Calculated properties

According to r2SCAN+rVV10, the reaction Sn-O + CH3OH → Sn-OCH3 + H-O of one molecule with one Sn-O bond in glassy SnO2 (at one 1.92 Å bond picked for a low transition state, with the attacked Sn bonded to 6 O, and the leaving O to 2 Sn at an angle of 140° to the bond) (remark: a learned potential made the glass) has a calculated band gap at Γ of the host cell before the molecule is added of 1.21 eV and a calculated E_g (supercell, Γ, pre-reaction complex) of 1.15 eV.
According to PBE0-D3(BJ) on r2SCAN+rVV10 geometries, the reaction Te-O + HF → Te-F + H-O of one molecule with one Te-O bond in glassy TeO2 (at one 1.99 Å bond picked as typical, with the attacked Te bonded to 4 O, and the leaving O to 2 Te at an angle of 126° to the bond) (remark: a learned potential made the glass) has a calculated band gap at Γ of the host cell before the molecule is added of 4.59 eV.
At the PBE0-D3(BJ) on r2SCAN+rVV10 geometries level, the reaction La-O + CH3OH → La-OCH3 + H-O of one molecule with one La-O bond in glassy La2O3 (at one 2.36 Å bond picked for a low transition state, with the attacked La bonded to 6 O, and the leaving O to 4 La at angles of 98°, 102° and 103° to the bond) (remark: a learned potential made the glass) shows a calculated band gap at Γ of the host cell before the molecule is added of 5.41 eV.
At the PBE0-D3(BJ) on r2SCAN+rVV10 geometries level, the reaction Si-O + CH3OH → Si-OCH3 + H-O of one molecule with one Si-O bond in a-SiOCN (11 at.% H, Si40O40N18C10H14 supercell) (at one 1.63 Å bond picked for a low transition state, with the attacked Si bonded to 4 O, and the leaving O to 2 Si at an angle of 156° to the bond) (remark: the glass is a bond-switching model) shows a calculated band gap at Γ of the host cell before the molecule is added of 6.46 eV, a calculated E_g (supercell, Γ, pre-reaction complex) of 6.42 eV, a calculated supercell bandgap at the Γ point in the transition state of 6.41 eV and a calculated zone-center band gap of the reacted supercell of 6.43 eV.